First-principles data

crystal, space group, system, theory, result
MgCdZn2S4, Cm, "(010) facet, film 5.9 angstroms in thickness", r2SCAN, specific surface energy 0.52 J/m^2
RuO2, P42/mnm, "neutral interstitial nitrogen atom (N_i), Ru-rich environment, 24 atoms per supercell", MACE-MPA-0 (machine-learned potential), ΔEf 3.31 eV
GaAlSe3, R3c, -, PBEsol, calculated bandgap energy 0.18 eV
Hf2TiC3, P-3m1, "(10-10) surface, 8.3 Å film", PET-MAD-S 1.6 (machine-learned potential), specific surface energy 4.06 J/m^2